gas-phase dissociative electron attachment e⁻ + BEtCl2 → BCl2⁻ + C2H5; B2GP-PLYP-D3(BJ)//ωB97X-D3(BJ) (remark: not checked against measurements); thermochemical threshold energy at 0 K: 3.08 eV